Simulation summary

[r2SCAN] W2Ga2Al2Si (C2/m), (001) surface: surface formation energy = 1.7 J m-2
[r2SCAN+rVV10] NaOH·H2O (C2/m), (001) surface (remark: perhaps lowered by a distortion): surface formation energy = 0.3 J m-2
[r2SCAN] (001)-oriented Zr6N7 surface (Cmcm, No. 63): surface formation energy = 1.5 J m-2
[r2SCAN] AlTaO4 (Pbcn), (111) surface: surface formation energy = 1.5 J m-2
[r2SCAN] (100)-oriented KCuWS4 surface (I-4, No. 82): surface formation energy = 0.1 J m-2
[r2SCAN] (11-23)-oriented MgVMo3N6 surface (P-31m, No. 162): surface formation energy = 2.2 J m-2
[r2SCAN+rVV10] (101)-oriented HgGeSb2 surface (I-42d, No. 122): surface formation energy = 0.5 J m-2
[r2SCAN] (01-15)-oriented palmierite-type strontium orthovanadate surface: surface formation energy = 0.8 J m-2
[r2SCAN+rVV10] (0001)-oriented AsTeCl surface (P3c1, No. 158): surface formation energy = 0.2 J m-2
[r2SCAN] (110)-oriented La2Re2O7 surface (Fd-3m, No. 227): surface formation energy = 1.1 J m-2
[r2SCAN] (21-31)-oriented NiTi6N7 surface (R-3, No. 148): surface formation energy = 1.8 J m-2
[r2SCAN] (103)-oriented niobium monoarsenide surface (I4_1md, No. 109): surface formation energy = 2.0 J m-2
[r2SCAN+rVV10] (0001)-oriented Al3RhO6 surface (R3, No. 146): surface formation energy = 2.0 J m-2
[r2SCAN] (10-15)-oriented Be2SiC2 surface (P6_3mc, No. 186) (remark: perhaps lowered by a distortion): surface formation energy = 2.5 J m-2
[r2SCAN+U] (130)-oriented Ti2TaO6 surface (C2/m, No. 12): surface formation energy = 1.2 J m-2
[r2SCAN] CO2 (Pa-3), (100) surface: surface formation energy = 0.1 J m-2